Simulation summary

Within RPBE//rev-vdW-DF2, HfNCl3 adsorbed on the Hf/N-terminated HfN(100) surface (remark: the same calculation in rev-vdW-DF2 missed its lab check) is found to have a formation energy relative to Hf(s), HCl(g), NH3(g) and H2(g) of -6.74 eV.
Within rev-vdW-DF2, CCH2CHC on the (111) surface of iridium is found to have a q_ads (Bader) of -0.54 e, an adsorption-induced work function change at a coverage of one adsorbate per 1.03 nm² of -0.74 eV and a highest adsorbate normal-mode frequency (harmonic approximation) of 3051 cm^-1.
dissociative electron attachment to gas-phase MgBr(OH) yielding Mg(OH)⁻ + Br was studied in r2SCAN-D4//ωB97X-D3(BJ) (remark: not checked against measurements), where its thermodynamic threshold (T = 0 K) equals 3.15 eV.
Within scalar-relativistic Hartree-Fock, a neutral He atom interacting with a neutral Bi atom in vacuum (lowest electronic state found, relative to the separate atoms) (remark: not checked against measurements; lacks spin-orbit coupling, which matters here) is found to have an E_int at R = 3.25 Å of 0.064 eV.